Computed values

YGe3 [Cmcm, no. 63], P = 2 GPa by PET-OMat-S (machine-learned potential) → arithmetic mean of the Voigt and Reuss shear moduli 37.52 GPa, Young's modulus (Voigt–Reuss–Hill average) 97.48 GPa, Poisson's ratio (Voigt–Reuss–Hill average) 0.299, vL (polycrystal) 4.589 km/s, transverse wave speed cT in a polycrystalline solid 2.456 km/s, elastic-constant Debye temperature TD 298.5 K
InHBr2 [I4/mcm] by DFT (PBEsol) → arithmetic mean of the Voigt and Reuss shear moduli 6.40 GPa, Young's modulus (Voigt–Reuss–Hill average) 17.07 GPa, stiffness matrix element C11 32.18 GPa, stiffness matrix element C12 20.25 GPa, stiffness matrix element C13 14.76 GPa
1T-TaS2 by r2SCAN+rVV10 → density of states N(E) averaged over approximately EF ± 0.2 eV 0.506 states/eV per atom, average Fermi velocity 5.308 10⁵ m/s
hexagonal Be3N2, under biaxial strain of +1.5% in the (0001) plane by HSE06+BSE → EB of the lowest-lying direct exciton 0.324 eV, lowest dipole-allowed exciton energy 5.661 eV, refractive index n at 589 nm with electron-hole interaction 2.227